Formula & Case & Method & Remark & Result \\
\hline
the gas-phase dissociative ionization e⁻ + BaF2 → BaF⁺ + F + 2 e⁻ & - & r²SCAN-D4//ωB97X-D3(BJ) & not checked against measurements & thermochemical threshold at 0 K 10.76 eV \\
amorphous form of InGaZnO4 & Zn atom (with a share of the trapped electrons; neighbours O at 1.92 and 1.95 Å; nearest metal Ga at 2.40 Å; 4.44 Å from the defect) at an O vacancy holding one H (charge -1; as H on metal; the missing O was bonded to 2 Ga and 2 Zn; nearest metals Zn at 2.0 Å, Ga at 2.0 Å, Zn at 2.0 Å, Ga at 2.4 Å and Zn at 3.3 Å) & r2SCAN & such values missed their lab check; a learned potential made the glass; metals trap two of the electrons, and in HSE06 such forms are almost never as stable as charge +1 & ⁶⁷Zn quadrupolar coupling constant C_Q 48.1 MHz; electric field gradient asymmetry parameter 0.25 \\